In2AlGaP3As (Cm), +0.5% biaxial strain in the (010) plane
functional: r²SCAN
lattice constant a: 8.142 Å
lattice constant b: 8.051 Å
lattice constant c: 5.787 Å
density: 4.326 g/cm³
mean distance to the nearest neighbour: 2.446 Å
shortest distance from Al to its first shell of neighbours: 2.400 Å